Calculated properties

Crystal  Space group  Functional  Result
La₂BiV₃O₁₂  C2/c  r²SCAN  formation enthalpy -2.88 eV per atom
LaBiTc₂O₁₀  P1  r2SCANh  cell volume per atom 15.8 A^3/atom
LaAg₄Cd₈  I4/mcm  GGA-PBEsol  shear modulus 13 GPa; Young's modulus (Y) 36 GPa
CdV4O11  C2/m  r²SCAN  formation enthalpy -2.36 eV per atom